## Os-Al compound OsAl (Pm-3m, cubic), vacancy-assisted rhodium migration, substituting for Os, as a complex with a vacant Os site
DFT-r2SCAN results
remark: this method missed its lab check
activation energy of diffusion at a fixed vacancy concentration: 2.84 eV